| Crystal | Symmetry | Method | Average DOS within approximately ±0.4 eV of the Fermi level [states/eV per atom] |
|---|---|---|---|
| Au4CuIn | Cmmm | WC | 0.295 |
| Au3Sn | Imm2 | LAK | 0.319 |